1. Mo3Zn2N(001) (P4132), d_slab = 8.4 Å: DFT-r2SCAN mean distance to the nearest neighbour 2.204 Å, distance between the film's outermost nuclei 7.608 Å, shortest distance between two atoms 1.955 Å
2. Gd3InO6 (R-3), Zr on the In site (Zr_In) (site 2 of 2), 1 in every 4 substituted: DFT-r2SCAN substitution energy -3.49 eV
3. W4C3 (I4/mmm), neutral C vacancy (site 2 of 2), 35-atom cell, C-rich: r2SCAN+SOC defect formation energy -0.61 eV
4. Ge (germanium) (P43212): DFT-HSE06 calculated widest gap near the Fermi level 0.921 eV, calculated gap between filled and empty levels 0.921 eV
5. Mn3Rh2Se8 (C2/m): r2SCAN+rVV10 (remark: not the ground state) density of states within about 0.4 eV of the Fermi level 0.253 states/eV per atom, spin polarisation near the Fermi level 55.65 %, largest spin moment on one atom 4.459 μB
6. V3Ru (Fm-3m), neutral missing vanadium atom (Va_V) (next to 4 Ru and 4 V), 32-atom supercell: DFT-HSE06 density of states within about 0.4 eV of the Fermi level 0.575 states/eV per atom
7. Ba3ScNb2O9 (P-3m1): optPBE-vdW density of states within about 0.4 eV of the Fermi level 0.211 states/eV per atom
8. K2SrCr2O8 (R-3m), neutral missing Sr atom (v_Sr), 52-atom supercell: r2SCAN+rVV10 (remark: doubtful: the cell's symmetry or starting geometry may have kept it from a lower structure) calculated widest gap near the Fermi level 3.002 eV, calculated gap between filled and empty levels 0.000 eV
9. CuSiO3 (P21/m), Re substituting for Cu, 1 in 6: rev-vdW-DF2 (remark: not the ground state) net spin moment of the cell 7.999 μB, largest spin moment on one atom 3.161 μB
10. Nb3Al2C (P4132), Zn on the Al site (Zn_Al), 1 in every 8 substituted: r2SCAN+D3(BJ)-ATM+SOC substitution energy 0.36 eV
11. MgLaPd2(10-10) (R-3m), d_slab = 7.8 Å: HISS work function 3.02 eV
12. Fr3TeSe (P3), neutral Fr vacancy (site 2 of 2), 30-atom cell, from the pure elements: DFT-HSE06 (remark: doubtful: it includes the strain energy of another functional's geometry) defect formation energy 2.54 eV